formula & space group & theory & remark & formation energy from the elements [eV per atom] \\
\hline
MgAl3B8 & Fmmm & optB88-vdW & doubtful: it includes the strain energy of another functional's geometry & -0.1 \\
HfWN2 & P-6m2 & DFT (LDA) & doubtful: it includes the strain energy of another functional's geometry & -1.2 \\
Al3P5N8 & Pmm2, no. 25 & MACE-MPA-0 (machine-learned potential) & doubtful: it includes the strain energy of another functional's geometry & 0.0 \\
SnTi2PbO6 & P4/mmm, no. 123 & rSCAN & doubtful: it includes the strain energy of another functional's geometry & -2.4 \\